[PBEsol] PrIr3B2 (space group P6/mmm, #191), face: (0 0 1): share of the equilibrium shape on {001} = 0.0 %
[r2SCAN] Mn8Si2B3 (space group Pmmn, #59), (001) face: adsorption energy of O by r2SCAN = -1.40 eV, adsorption energy of N by r2SCAN = -1.21 eV, adsorption energy of N less that of O by r2SCAN = 0.183 eV
[r2SCAN+rVV10] LiVP2Se6 (space group C2) (remark: the magnetic order is undecided): largest atomic moment = 1.80 μB, magnetisation = 0.10 T, lead of parallel spins over the best other order = 0.0 meV per magnetic atom
[HSE06] Ag2HgSnSeS3 (space group Cm): calculated least direct gap = 0.83 eV, calculated band gap with spin-orbit coupling = 0.82 eV, density = 5.73 g/cm³, energy above competing phases = 6 meV/atom